First-principles data

Compound, Symmetry, Theory, Result
NaAtO2F2, Cmcm, r2SCAN shifted to the HSE06 gap + SOC, refractive index extrapolated to infinite wavelength 1.81; optical dielectric constant 3.26; real part of the complex refractive index at 589 nm 1.85; long-wavelength birefringence 0.284; birefringence (λ = 589 nm) 0.324; νd 25
Tl3La2NpTe6, C2/m, r2SCAN+rVV10 shifted to the HSE06 gap, refractive index extrapolated to infinite wavelength 3.03; optical dielectric constant 9.17; real part of the complex refractive index at 589 nm 3.53; long-wavelength birefringence 0.074; birefringence (λ = 589 nm) 0.018; energy at which direct absorption first reaches 1 per micrometre 1.74 eV